crystal  symmetry  method  net spin moment [μB/atom]
SrCd<sub>3</sub>O<sub>4</sub>  P2/c, monoclinic  DFT-HSE06  0.0
SiPOF<sub>5</sub>  P2<sub>1</sub>/m, monoclinic  r²SCAN+rVV10  0.0
KNaSn2Sb2  P3m1  r²SCAN+rVV10  0.0
Zr5Al2SiN  Cc  DFT-r2SCAN  0.0
Bi6IrO12  R-3  DFT-r2SCAN  0.0
thortveitite-type yttrium disilicate  -  DFT-HSE06  0.0
Os<sub>3</sub>Ge<sub>4</sub>As<sub>3</sub>  Im-3m, cubic  r²SCAN+rVV10  0.0
KLuMg<sub>4</sub>S<sub>6</sub>  R-3m, rhombohedral  DFT-HSE06  0.0